Computed values

Task: estimate the HSE06 on r²SCAN+rVV10 geometries result for a rhombohedral-stacked WSe₂ bilayer in the AbA BcB configuration (at -1% biaxial strain, sites lettered from the bottom, anions in capitals) (remark: not checked against measurements).
Answer: E_VB(K) − E_(VB−1)(K) 47 meV and avg. ESP at upper-layer atoms minus avg. ESP at lower-layer atoms -39.3 mV

Q: What does B2GP-PLYP-D3(BJ)//ωB97X-D3(BJ) give for the gas-phase dissociation ZnMe(OSiMe3) → ZnMe + OSiMe3 (remark: not checked against measurements)?
A: The dissociation energy at 0 K is 4.70 eV.

Task: estimate the PBE0-D3(BJ) result for gaseous BMe2(NHtBu).
Answer: dipole moment 1.33 D, highest occupied molecular orbital eigenvalue, ε_HOMO -7.32 eV, calculated E_gap (HOMO-LUMO) 7.06 eV, ZPE 571.2 kJ/mol, standard molar entropy at 298 K 422 J/(mol K) and harmonic vibrational frequency of the most intense IR band 1532 cm⁻¹

Task: estimate the HSE06 on r²SCAN geometries result for InAs:Be (F-43m, N_Be = 6.6×10²⁰ cm⁻³, 3.7% of In sites) (periodic array of neutral dopants, at the undoped r2SCAN+rVV10 lattice, no spin-orbit coupling) (remark: not checked against measurements).
Answer: shift of the valence band maximum on doping, referenced to the host atomic cores 0.057 eV, band-unfolding weight of the VBM state 98 %, projection of the VBM state onto Be 0.3 %, host-core-aligned shift of the conduction band minimum (CBM) with doping 0.074 eV, spectral weight retained by the conduction band edge 100 % and proportion of the CBM wavefunction residing on Be 1.2 %

Q: What does a mean-field microkinetic model on rev-vdW-DF2 (worse than guessing on published processes) give for thermal ALD of CoSi2 on Si-terminated CoSi2(111) from CoCp(CO)2, then SiH3CH3 (doses: 10 Pa for 2 s then 100 Pa for 10 s, with 5 s purges) (remark: this model missed its lab check; growth from the precursor alone may be false; the model has no sink for the precursor's carbon, so any that stays limits growth; no growth of CoSi2, with solid C favoured; that may be false, as this functional puts deposition too far uphill)?
A: The net Co GPC at 100 °C is 0.00 atoms/nm², the net Si GPC at 100 °C is 0.00 atoms/nm², the net Co GPC at 300 °C is 0.00 atoms/nm², the net Si GPC at 300 °C is 0.00 atoms/nm², the net Co GPC at 400 °C is 0.053 atoms/nm² and the net Si GPC at 400 °C is 0.11 atoms/nm².

Q: What does RPBE on r²SCAN+rVV10 geometries give for Li (single atom) / free-standing 1L h-BN with divacancy (remark: the same calculation in r2SCAN+rVV10 missed its lab check)?
A: The E_bind at the most favourable binding site, free-atom reference, positive when bound is 4.37 eV, the transition-state energy for penetration relative to the free atom is -3.84 eV, the energy relative to an adatom on the pristine sheet at its deepest site is -4.44 eV and the saddle-point energy for permeation through the sheet, relative to an adatom on the pristine sheet is -3.90 eV.

Task: estimate the ωB97M-V/SMD//B3LYP-D4 with 12 explicit outer waters plus a DLPNO-CCSD(T) correction found without them result for the aqueous equilibrium [Zn(H2O)6]²⁺ + F⁻ ⇌ [ZnF(H2O)5]⁺ + H2O (remark: the same calculation in ωB97M-V/SMD missed its lab check; the method's mean absolute error on like measurements is 2.3 log units).
Answer: log K for binding at 25 °C 4.2

Q: What does optB88-vdW//rev-vdW-DF2 give for the reaction H2O* → OH* + H* on Si-terminated tetragonal MoSi2(112) precovered with 14.5 O per nm² (1.24 nm² cell) (remark: not checked against measurements; the surface itself rearranges; the layer rearranges into a lower form than its reference; the layer has a lower arrangement that the search missed; may include a further rebuilding of the surface)?
A: The energy of reaction with all species adsorbed separately is -0.53 eV.

Task: estimate the rev-vdW-DF2 result for NbCp(CO)3 adsorbed on Si-terminated NbSi2(10-12) (remark: the surface itself rearranges).
Answer: largest C-C bond length inside the adsorbate 1.43 Å and length of the longest C-O bond within the adsorbed species 1.25 Å

Q: What does LAK on r²SCAN geometries give for an O atom (bonded to 2 In, 1 Ga and 1 Zn; 2.59 Å from the defect) at interstitial H (charge +1; as a hydroxyl; nearest metals Zn at 2.4 Å, Zn at 2.4 Å, Zn at 2.5 Å, Zn at 2.7 Å and Zn at 2.8 Å) in amorphous 1:1:4 indium-gallium-zinc oxide (remark: such values missed their lab check; a learned potential made the glass)?
A: The C_Q(¹⁷O) is -2.22 MHz.

Task: estimate the HSE06 (relaxed in HSE06) result for O interstitial in amorphous In-Zn-O (In:Zn = 5:1) (at a site where it rests at charge 0 as a peroxide ion, with O bonded to In at 2.19 Å, In at 2.20 Å, In at 2.64 Å, and O bonded to In at 2.13 Å, In at 2.29 Å) (remark: a learned potential made the glass; not checked against measurements, and a related check on crystals missed; the RPA puts such levels lower in energy; one site in one model; includes a lasting rearrangement of the glass).
Answer: E_CBM - E(0/2−) 0.28 eV

Q: What does scalar-relativistic r²SCAN give for a two-atom system of uncharged C and P in free space (lowest electronic state found, spin-unrestricted)?
A: The ⟨S²⟩ at 0.3 Å is 0.76, the ⟨S²⟩ at 0.35 Å is 0.76, the ⟨S²⟩ at 0.4 Å is 0.76, the ⟨S²⟩ at 0.45 Å is 0.76, the ⟨S²⟩ at 0.5 Å is 0.76 and the ⟨S²⟩ at 0.6 Å is 0.76.

Task: estimate the r²SCAN on r²SCAN+rVV10 geometries result for the reaction Hf-O + H2O → Hf-OH + H-O of one molecule with one Hf-O bond in amorphous HfSiO4 (at one 2.07 Å bond picked as typical, with the attacked Hf bonded to 6 O, and the leaving O to 3 Hf at angles of 98° and 138° to the bond) (remark: not checked against measurements; a learned potential made the glass; other bonds change too; the search is unsure in glasses with a metal).
Answer: encounter complex energy relative to the infinitely separated molecule and glass -1.04 eV

Task: estimate the TASK result for an O vacancy with added NH near the interface of amorphous Al₂O₃ on amorphous InGaZnO₄ (2.0 Å into the amorphous Al2O3 from interface 1) (remark: one site in one model; a metastable level in HSE06; includes a wider rearrangement of the stack; the same calculation in HSE06 missed its lab check).
Answer: +2/+1 trap level above the valence band edge of amorphous InGaZnO₄ 1.16 eV

Q: What does LDA give for La-doped wurtzite AlN with La on 8.33% of cation sites ((0001) film at +1% biaxial strain, one quasi-random Al44La4N48 cell) (remark: the same calculation in r2SCAN+rVV10 missed its lab check)?
A: The ε_xx^∞ (x ⊥ c) is 5.04 and the electronic dielectric constant along [0001] is 5.18.

Q: What does r²SCAN give for the H interstitial (Hᵢ) in bromellite (BeO) (charge -1)?
A: The q_Bader(Be) averaged over 3 atoms 1.4 Å from the defect center is 1.72 e, the q_Bader(O) averaged over 6 atoms 2.0 Å from the defect center is -1.72 e, the q_Bader(Be) averaged over 3 atoms 2.3 Å from the defect center is 1.72 e, the q_Bader(Be) averaged over 4 atoms 3.2 Å from the defect center is 1.72 e and the q_Bader(O) averaged over 3 atoms 3.3 Å from the defect center is -1.72 e.